First-principles data

formula & system & theory & nearest-neighbour distance d$_{NN}$ of As (neighbour: Mg), charge -2 [angstrom] & nearest-neighbour distance d$_{NN}$ of As (neighbour: Mg), charge -3 [angstrom] \\
\hline
rutile MgF$_2$ & point defect $\mathrm{As_{i}}$ & r2SCAN & 2.44 & 2.39 \\